Computed values

We ran scalar-relativistic r²SCAN on the Ta–Pb pair (neutral atoms, isolated) (interaction energy as a fraction of the bare internuclear repulsion, lowest state identified) (remark: not checked against measurements) and found that its screening function of the repulsive pair potential at 1 Å is 0.00398 and its screening function of the repulsive pair potential at 1.1 Å is 0.00281.